First-principles data

Ir on top of Ga2AsSb(001); r²SCAN with HSE06 band edges (remark: this method failed a lab check: a barrier's change between two contacts on one III–V crystal; this method failed a lab check: a barrier's change between two nitrides or other such compounds on Si or Ge); electron barrier -0.214 eV; hole barrier 0.626 eV
Mo(100)/1L-GeS; r²SCAN+rVV10 with HSE06 band edges (remark: the sheet didn't stay whole; this method failed a lab check: a barrier's change between two contacts, against spectra); electron barrier 0.876 eV; hole barrier 1.52 eV
Fm-3m Cu(100) on a P6/mmm Li3N(10-10) substrate, lattice match 2; r²SCAN+rVV10 with HSE06 band edges (remark: this method failed a lab check: a barrier's change between two metals on one substrate); electron barrier 1.18 eV; hole barrier 0.824 eV
La on top of Ge(001); r²SCAN with HSE06 band edges (remark: this method failed a lab check: a barrier's change between two contacts on one III–V crystal; this method failed a lab check: a barrier's change between two nitrides or other such compounds on Si or Ge); electron barrier 0.216 eV; hole barrier 0.436 eV